- cubic diamond (carbon), substitutional Zr dopant, charge -1, spin 1/2, about D2d symmetry, nucleus: C with 4 C at 1.49 to 1.57 Å, 2.58 Å from the atom with the most spin, mean of 4 alike: PBEsol on HSE06 geometries isotropic ¹³C hyperfine coupling constant -2.07 MHz, ¹³C anisotropic hyperfine parameter b (A∥ = a + 2b) 0.52 MHz, integrated spin magnetization in the atom's Voronoi volume 0.006 electrons